Calculated properties

Formula; Symmetry; System; Theory; Remark; Result
Hg3MgS4; #156; shear strain of +6.75% between the [1-100] and [0001] directions; r2SCAN+D3(BJ); -; "strain energy per atom 4.478 meV per atom; tangential stress 0.860 GPa"
CdCa4Ba; #123; (001) in-plane biaxial strain of -3%; r²SCAN; doubtful; strain energy per atom 5.253 meV per atom
ZnCd2MgO4; #160; shear strain of +3.6% between the [0001] and [11-20] directions; r²SCAN; -; "strain energy per atom 0.746 meV per atom; tangential stress 0.482 GPa"
antifluorite K2Te; -; +1.5% [001] uniaxial strain; r2SCAN-L; -; "strain energy per atom 0.789 meV per atom; uniaxial tensile stress (negative in compression) 0.292 GPa"
AlGaCaSe2S2; #4; (010) in-plane biaxial strain of +1.6%; r2SCAN+D3(BJ)-ATM; -; "strain energy per atom 4.460 meV per atom; avg. in-plane stress (+ = tension) 1.801 GPa"
RbLi2SbBr6; R-3; -1.6% biaxial strain in the (0001) plane; PET-MAD-S 1.6 (machine-learned potential); -; "strain energy per atom 1.950 meV per atom; avg. in-plane stress (+ = tension) -0.576 GPa"
YCo2P2; I4/mmm; -2.4% biaxial strain in the (100) plane; SevenNet-l3i5 (machine-learned potential); -; "strain energy per atom 15.45 meV per atom; avg. in-plane stress (+ = tension) -7.877 GPa"
tetragonal SiS2; -; (100) in-plane biaxial strain of +1.6%; MACE-MPA-0 (machine-learned potential); -; "strain energy per atom 2.460 meV per atom; avg. in-plane stress (+ = tension) 1.034 GPa"
Ga3AlCaO7; #1; -1% [010] uniaxial strain; CHGNet 0.3.0 (machine-learned potential); -; "strain energy per atom 0.244 meV per atom; uniaxial tensile stress (negative in compression) -0.580 GPa"
MgAg2SnSe4; P-42m; -3% uniaxial strain along [001]; r²SCAN; -; "strain energy per atom 1.951 meV per atom; uniaxial tensile stress (negative in compression) -0.740 GPa"
Ga2AgLiTe4; #82; +2.4% [110] uniaxial strain; PBEsol; -; "strain energy per atom 2.052 meV per atom; uniaxial tensile stress (negative in compression) 0.920 GPa"
ZnMg3O4; #129; (001) in-plane biaxial strain of -2.25%; r²SCAN; -; "strain energy per atom 11.02 meV per atom; avg. in-plane stress (+ = tension) -8.606 GPa"
β-Y2Si2O7; C2/m; +1.5% biaxial strain in the (100) plane, other dimensions held; vdW-DF3-opt2; -; "strain energy per atom 5.047 meV per atom; avg. in-plane stress (+ = tension) 4.181 GPa"
rutile-type ZrO2; -; (001) in-plane biaxial strain of +3%; MS-PBEl; -; "strain energy per atom 21.80 meV per atom; avg. in-plane stress (+ = tension) 8.783 GPa"
AlCa3O; #221; +1% [110] uniaxial strain; LDA; doubtful: the k-mesh, or the interpolation on it, may be too coarse; "strain energy per atom 0.606 meV per atom; uniaxial tensile stress (negative in compression) 0.869 GPa"
AgMgCl3; #162; (11-20) plane strained biaxially by +2.4%, remaining dimensions unchanged; PBEsol; -; "strain energy per atom 3.782 meV per atom; avg. in-plane stress (+ = tension) 1.020 GPa"
Mg3CdS2Te2; #6; (001) in-plane biaxial strain of +0.75%; PET-MAD-S 1.6 (machine-learned potential); -; "strain energy per atom 0.853 meV per atom; avg. in-plane stress (+ = tension) 0.612 GPa"
ZnTe; F-43m; +1.5% shear strain between [110] and [001]; PET-OMat-S+D3(BJ) (machine-learned potential); -; "strain energy per atom 0.567 meV per atom; tangential stress 0.418 GPa"
Ag3Na3Sb2; #166; +2% [0001] uniaxial strain; LDA; -; "strain energy per atom 1.249 meV per atom; uniaxial tensile stress (negative in compression) 0.882 GPa"
SnSi5; #156; (0001) in-plane biaxial strain of +3%; mBEEF; -; "strain energy per atom 23.95 meV per atom; avg. in-plane stress (+ = tension) 5.366 GPa"
BiSbSTeSe; #8; (100) plane strained biaxially by +2%, remaining dimensions unchanged; PET-OMat-S+D3(BJ) (machine-learned potential); -; "strain energy per atom 6.327 meV per atom; avg. in-plane stress (+ = tension) 1.720 GPa"
Al2ZnO4 spinel; #227; (001) in-plane biaxial strain of -1.5%; PBEsol; -; "strain energy per atom 4.013 meV per atom; avg. in-plane stress (+ = tension) -4.354 GPa"
Mg3Zr2; R-3m; +1% biaxial strain in the (0001) plane; PET-MAD-S 1.6 (machine-learned potential); -; "strain energy per atom 1.482 meV per atom; avg. in-plane stress (+ = tension) 1.027 GPa"
CoRhCaP2; #119; shear strain of +4.5% between the [110] and [001] directions; MACE-MPA-0 (machine-learned potential); -; "strain energy per atom 5.542 meV per atom; tangential stress 2.680 GPa"